First-principles data

r2SCAN meta-GGA run on Dy-Cu-Pb compound DyCuPb (P63mc) finished: CIELAB lightness L* = 80, CIELAB red-green coordinate a* = 0.00, b* = 7, CIELAB chroma = 7
r2SCAN+rVV10 run on Hg2TeS (P-4m2) finished: CIELAB lightness L* = 63, CIELAB red-green coordinate a* = 1, b* = 2, CIELAB chroma = 2
r2SCAN meta-GGA run on Sr-Cu compound SrCu2 (I41/amd) finished: CIELAB lightness L* = 81, CIELAB red-green coordinate a* = -2, b* = 5, CIELAB chroma = 5
r2SCAN meta-GGA run on Ba-Pd-Zn compound Ba3Pd2Zn9 (Immm) finished: CIELAB lightness L* = 83, CIELAB red-green coordinate a* = 1, b* = 5, CIELAB chroma = 5
r2SCAN meta-GGA run on barium iridium oxide Ba2IrO4 (I4/mmm) finished: CIELAB lightness L* = 48, CIELAB red-green coordinate a* = -4, b* = 3, CIELAB chroma = 5
r2SCAN meta-GGA run on Sc-Cu-In compound Sc5CuIn4 (P4/mmm) finished: CIELAB lightness L* = 75, CIELAB red-green coordinate a* = -1, b* = -2, CIELAB chroma = 2
r2SCAN meta-GGA run on Pd-Pt-Al compound Pd8PtAl2 (C2/m) finished: CIELAB lightness L* = 83, CIELAB red-green coordinate a* = 1, b* = 4, CIELAB chroma = 4
r2SCAN meta-GGA run on Sr-Ni-In compound SrNi2In (R3m) finished: CIELAB lightness L* = 79, CIELAB red-green coordinate a* = 6, b* = 5, CIELAB chroma = 7
r2SCAN meta-GGA run on barium osmium hydride BaOsH9 (P63/mmc) finished: CIELAB lightness L* = 53, CIELAB red-green coordinate a* = -1, b* = 6, CIELAB chroma = 6
r2SCAN meta-GGA run on Cu3PO4 (P-43m) finished: CIELAB lightness L* = 45, CIELAB red-green coordinate a* = -1, b* = 0.00, CIELAB chroma = 1
r2SCAN meta-GGA run on In-Sn-Bi compound In5Sn4Bi2 (C2/m) finished: CIELAB lightness L* = 95, CIELAB red-green coordinate a* = 0.00, b* = 1, CIELAB chroma = 1
r2SCAN meta-GGA run on Pr-Ni-In compound Pr2Ni2In (P4/mbm) finished: CIELAB lightness L* = 81, CIELAB red-green coordinate a* = -2, b* = 3, CIELAB chroma = 3
r2SCAN meta-GGA run on niobium iron boride NbFe3B2 (Cmmm) finished: CIELAB lightness L* = 79, CIELAB red-green coordinate a* = 0.00, b* = 5, CIELAB chroma = 5
r2SCAN+rVV10 run on Y5SiSe5 (C2/m) finished: CIELAB lightness L* = 55, CIELAB red-green coordinate a* = 6, b* = -2, CIELAB chroma = 6
r2SCAN meta-GGA run on Y2Ag3Cd3 (R3m) finished: CIELAB lightness L* = 74, CIELAB red-green coordinate a* = 12, b* = 6, CIELAB chroma = 13
r2SCAN meta-GGA run on lanthanum zinc germanide LaZn11Ge (C2/m) finished: CIELAB lightness L* = 89, CIELAB red-green coordinate a* = -1, b* = 2, CIELAB chroma = 2